Task: estimate the r²SCAN+SOC result for ScLuMgB$_{6}$ (No. 187).
Answer: density of states within about 0.4 eV of the Fermi level 0.217 states/eV per atom and energy of mixing from MgSc2B6 and MgLu2B6 in the P6/mmm structure 3.301 meV/atom

Task: estimate the r²SCAN result for the (0001) surface of RhCu2 (P-3m1) (6.3 Å film).
Answer: density of states within about 0.2 eV of the Fermi level 1.110 states/eV per atom

Q: What does optPBE-vdW give for ordered In$_{0.8}$Ga$_{0.2}$P (No. 82)?
A: The hole mass (harmonic mean over directions) is 0.136 m_e.

Task: estimate the r²SCAN result for a neutral tantalum-on-silicon antisite defect in TaSiC$_{2}$ (No. 160) (28-atom cell, from the pure elements).
Answer: formation energy -0.4 eV